Simulation summary

orthorhombic Au12In3Sb (space group Fmm2, #42)
functional: PBEsol
remark: doubtful: the cell and its end members may not have kept one structure
E_mix (ref. Au3In and Au3Sb, both Pmmn): -4.367 meV atom⁻¹